{"compound": "cubic Al5AgSe8", "space_group": "F-43m, no. 216", "method": "r²SCAN", "mean electron mass [electron masses]": 0.14}